According to RPBE//rev-vdW-DF2, the surface reaction *HCl → *Cl + *H on the Mo(110) surface already carrying 5.3 chlorine atoms per nm² (1.12 nm² cell) (remark: any barrier to entering the layer is left out; the saddle is mainly another motion than the bond's breaking) has a transition-state energy relative to the gas-phase reactant of 0.48 eV.
At the RPBE//rev-vdW-DF2 level, the reaction Ru(cymene)(chd)* → Ru(cyclo[C(CH(CH3)2)CHCHC(CH2)CHCH])(chd)* + H* on Ru(0001) precovered with 5.7 NH per nm² (1.59 nm² cell, chd: 1,3-cyclohexadiene, cymene: p-cymene) (remark: any barrier to entering the layer is left out) shows a transition-state energy relative to the gas-phase reactant of 2.33 eV.
According to optB88-vdW//rev-vdW-DF2, the splitting of surface-bound NH3 into surface-bound NH2 and one hydrogen adatom on iridium (111) precovered with methylcyclopentadienyl at an areal density of 1.9 nm⁻² (1.61 nm² cell) (remark: the same calculation in rev-vdW-DF2 missed its lab check on clean surfaces' barriers; any barrier to entering the layer is left out) has a transition-state energy relative to the gas-phase reactant of 0.21 eV.
At the r2SCAN+rVV10//rev-vdW-DF2 level, loss of one H from SiH3OC(CH3)(CHC(CH3)(O))* to form SiH2OC(CH3)(CHC(CH3)(O))* and H* on platinum (111) (remark: the same calculation in rev-vdW-DF2 missed its lab check; it probably has a faster way to split; the saddle is mainly another motion than the bond's breaking; the top lies below the separated reactants or products) shows a transition-state energy relative to the gas-phase reactant of -1.63 eV.